Calculated properties

Formula; Symmetry; Case; Method; Remark; Result
a-HfO2 surface at a coverage of 6.7 OH/nm²; -; band of the symmetric Si-C stretch of CH3 bonded to Si (one mode per cell) at the reacting site after the step O-H* + SiMe3(NMe2) → O-SiMe3* + HNMe2, simulation cell of 1.2 nm²; rev-vdW-DF2; "such values missed their lab check in r2SCAN+rVV10; one small patch, and a learned potential made the glass; the product may have lower forms"; harmonic frequency 604 cm^-1
amorphous phase of InGaZnO4 (270 K/ps quench); -; "O atom (bonded to 2 In and 1 Zn; 2.98 Å from the defect) at an O vacancy with one H 3.5 Å away (charge -1; as H on metal; the missing O was bonded to 1 In and 3 Zn; the metals nearest to the vacant site are In at 1.6 Å, In at 1.8 Å, Zn at 2.0 Å, Zn at 3.6 Å and In at 3.9 Å)"; r2SCAN meta-GGA; "such values missed their lab check; a learned potential made the glass; metals trap two of the electrons, and in HSE06 such forms are almost never as stable as charge +1; includes a lasting rearrangement of the glass"; "¹⁷O C_Q 3.96 MHz; asymmetry ηQ of the quadrupole coupling tensor 0.41"
(0001) surface of α-quartz (SiO2) with 9.7 geminal silanol groups per nm²; -; "surface O atom (bonded to H and Si, and to Si of the adsorbate; donating an H bond to O; 0.1 Å below the adsorbate-free surface's top heavy atom) beside intact adsorbed SiF2, surface coverage 0.70 nm⁻²"; HSE06 ΔSCF on r2SCAN+rVV10 geometries; its lab check passed, but had no case like this; "O 1s core-level binding energy (CLBE, from the surface's pre-adsorption vacuum level, aligned to one measured peak) 538.81 eV; oxygen 1s core-electron binding energy shift (ΔCEBE) from the same level in the substrate 0.83 eV"
alpha-quartz germanium dioxide; P3121; point defect N_O, spin state with total moment 2 μB for defect charge +1 and 1 μB for defect charge 0; DD-r2SCAN; "the same atoms are lower as another defect; such values missed their lab check"; "Franck–Condon shift dFC in charge state +1, from the geometry of charge state 0 1.57 eV; Huang–Rhys S of the final charge state +1 after a vertical transition at the geometry of charge state 0 53; effective phonon energy at charge +1, +1/0 configuration coordinate 25 meV; Franck–Condon shift dFC in charge state 0, from the geometry of charge state +1 1.82 eV; Huang–Rhys S of the final charge state 0 after a vertical transition at the geometry of charge state +1 57; effective phonon energy at charge 0, +1/0 configuration coordinate 28 meV"
Ir(111) (clean); -; "band of the rock of CH3 bonded to Ir (mixed with the rock of CH3 bonded to Ga; 2 modes per cell) at the reacting site after the step GaMe3 → GaMe2* + Me*, simulation cell of 1.0 nm²"; r2SCAN+rVV10; "such values missed their lab check in r2SCAN+rVV10; the product may have lower forms"; "intensity-weighted average harmonic wavenumber 760 cm^-1; ω_harm (D in place of H) 561 cm^-1"
otherwise H-covered Si(001)-2×1 with unrebonded SB steps; -; reaction Si3H8(g) → SiH(SiH3)2* + H* (dissociative adsorption) at two neighbouring atoms of a step's edge (bare Si and bare Si), 4.73 nm² cell; HSE06-D3(BJ)//r2SCAN+rVV10; not checked against measurements; "pre-reaction adsorption energy, negative when bound -0.75 eV; reaction energy relative to the separated reactants -2.80 eV"
2% biaxially tensile-strained free-standing ML 2H-MoS2 containing one F_S defect; -; -; HSE06 hybrid DFT; "a lower bound, as the guest's own compounds aren't counted; not checked against measurements"; "neutral-state formation energy, Mo-rich, relative to F2 gas for F -1.75 eV; neutral-state formation energy, S-rich, relative to F2 gas for F -0.31 eV"
the reaction Ru(cymene)(chd)* → Ru(cyclo[CH2CHCHCHCHCH])(cymene)* + H* on Ru(10-15); -; chd: 1,3-cyclohexadiene, cymene: p-cymene; harmonic transition-state theory on RPBE//rev-vdW-DF2; an adsorbate's ring lies on the surface, and has nearly left its metal; "log10(kf/s⁻¹) at 200 °C 11.8; log10(kf/s⁻¹) at 300 °C 11.9; log10(kf/s⁻¹) at 400 °C 12.1; log10(k_rev/s⁻¹) at 300 °C, per site at unit coverages 6.2"
β-silicon nitride; P63/m; Si_N-Ti_Si associate, charge +3, spin 1, on the N site with 3 Si at a mean 1.74 Å, about Cs symmetry, nucleus: Ti with 6 N at 2.47 to 2.61 Å and 3 Si at 2.71 to 2.80 Å, part of the defect and with the most spin; PBEsol on HSE06 geometries; -; ∫(ρ↑ − ρ↓) dV over the atom's Voronoi cell 1.626 electrons
the aqueous oxidation of the Si-Ge bond of Si(OH)2F-GeH3 (a cluster model of SiGe) by HO2⁻; -; 3 further explicit waters, etchant at 1 mol/L, multistep oxidation; ωB97M-V/SMD//B3LYP-D4; "this method missed its lab check; the vibrations don't confirm a saddle"; electronic energy of the Si–O bond-forming first transition state with respect to the separated reactants -56.3 kJ mol⁻¹
O vacancy near the interface of SiO2 on polar Al0.25Ga0.75N surfaces; -; 5.8 Å deep in a-SiO2 on N-face Al0.25Ga0.75N (000-1), interface 2, 2 Si neighbours; TASK; "one site in one model; a nearby site is lower; a lower state of another sort isn't counted; not converged with the cell's size; the same calculation in HSE06 missed its lab check"; effective electron correlation energy, U_eff, of the defect in charge state +1 0.36 eV
adsorbed SiH3N(CH3)2 on tetragonal WSi2(112) (Si termination, Si precoverage 14.5 nm⁻²); -; A = 1.24 nm²; optB88-vdW//rev-vdW-DF2; "the same calculation in rev-vdW-DF2 missed its lab check on clean surfaces; the search may have missed a lower arrangement of the layer"; "adsorption energy E_ads (negative = bound) -1.22 eV; coverage-induced change in adsorption energy from the clean surface (positive if weaker) 0.12 eV"
B–O bond breaking by HF2⁻(aq) in the B(OH)2-OSi(OH)3 cluster model of borosilicate glass; -; associative attack at 1 molar etchant, with 4 more water molecules included explicitly; r2SCAN-D4/SMD//B3LYP-D4; this method missed its lab check; "Gibbs energy of activation at 25 °C taken as the largest increase from the reactants or any preceding minimum 29.9 kJ mol⁻¹; log₁₀(k_TST/s⁻¹) per bond (25 °C, [etchant] = 1 M) 7.6"
alpha-alumina; -; F_O-V_O associate, spin state with total moment 1 μB for defect charge +2 and 0 μB for defect charge +1; r2SCAN + one-dimensional multiphonon theory with HSE06 coupling; "the pair isn't bound at some charges; other routes probably dominate; such values missed their lab check badly, and real capture can be far faster"; "direct multiphonon electron capture cross-section at 300 K, charge state +2 7.4e-22 cm²; σp(T = 300 K) for direct multiphonon capture of a hole at a defect of charge +1 2.2e-23 cm²"
gas-phase reaction Cu(iPrNC(CH3)NiPr) + Zn(C2H5)2 ⟶ Cu(C2H5) + Zn(iPrNC(CH3)NiPr)(C2H5); -; iPr-amd: N,N'-diisopropylacetamidinate; ωB97X-D3(BJ); -; ΔS_rxn at 298 K and 1 bar -6.8 J/(mol K)
molybdenum; Im-3m; ordered alloy formed by replacing 1 out of every 16 Mo atoms with La, Mo15La cell in Pm-3m, no net charge, uniaxial-stress tension in [100], other stress components zero; RPBE; -; "tensile stress (true) at 1% extension 3.16 GPa; tensile stress (true) at 2.5% extension 7.55 GPa; tensile stress (true) at 5% extension 13.8 GPa; tensile stress (true) at 7.5% extension 18.4 GPa; tensile stress (true) at 8.8% extension 19.6 GPa; tensile stress (true) at 10% extension 20.1 GPa"